Computed values

At the GFN1-xTB (tight binding) level, beta-Sn (I4₁/amd) shows an energy relative to the diamond cubic phase of -642.4 meV per atom.
At the DFT (PBEsol) level, Si-III shows an energy relative to the diamond cubic phase of 120.1 meV per atom.
According to RPBE, Ge (I4/mmm) (relaxed from Immm) (remark: doubtful: it includes the strain energy of another functional's geometry) has an energy relative to the diamond cubic phase of 364.8 meV per atom.